| Compound | Case | Functional | Remark | ³³S A-tensor eigenvalue with the smallest absolute value [MHz] | ³³S A-tensor eigenvalue with the middle absolute value [MHz] | ³³S A-tensor eigenvalue with the largest absolute value [MHz] |
|---|---|---|---|---|---|---|
| monoclinic hafnium oxide | sulfur replacing oxygen complexed with titanium replacing hafnium, charge -2, spin 1, on the O site with 3 Hf at a mean 2.08 Å, about C1 symmetry, nucleus: S with 1 Ti at 2.33 Å and 3 Hf at 2.36 to 3.07 Å, part of the defect, 2.33 Å from the atom with the most spin | HSE | the isotropic part lacks core polarization | -5.50 | -6.01 | -6.43 |